DFT results

bare GaN(10-10), Ge atom (in GeH3; bonded to 3 H, and to N of the surface) of reacted GeH4 (split into GeH3 (on N) and H (on Ga)), coverage 1.01 per nm² | r²SCAN ΔSCF on r²SCAN+rVV10 geometries (remark: its lab check passed, but had no case like this; a 3p hole stands in for the 3d one; other products may be lower) | BE(Ge 3d5/2) relative to E_vac of the surface prior to adsorption (single-line experimental calibration) 36.03 eV
clean p(2×2)-reconstructed Si0.5Ge0.5(100) surface with asymmetric dimers, surface Ge atom (bonded to 3 Si, and to Si of the adsorbate; 0.5 Å below the adsorbate-free surface's top heavy atom) beside reacted SiF4 (split into F3Si (on Ge) and F (on Si)), 0.82 nm⁻² coverage | r²SCAN ΔSCF on r²SCAN+rVV10 geometries (remark: its lab check passed, but had no case like this; one random arrangement of the alloy; a 3p hole stands in for the 3d one; other products may be lower) | BE(Ge 3d5/2) relative to E_vac of the surface prior to adsorption (single-line experimental calibration) 34.15 eV | germanium 3d5/2 core-electron binding energy shift (ΔCEBE) from the same level in the substrate 0.24 eV | initial-state contribution to the substrate-referenced germanium 3d5/2 binding-energy shift 0.08 eV | final-state relaxation term in BE(Ge 3d5/2) − BE(substrate Ge 3d5/2) 0.16 eV